With HSE06-D3(BJ)//r2SCAN+rVV10 with a ωB97M-V cluster correction, we obtain for the reaction O-H* + SiH3(NiPr2) → O-SiH2(NiPr2)* + H2 (first ligand exchange) on amorphous SiO2 with a surface OH density of 4.1 nm⁻² (1.45 nm² cell) (remark: not checked against measurements; includes a rearrangement after desorption; one patch of a glass that a learned potential made) a desorption energy of the gaseous product of -0.21 eV.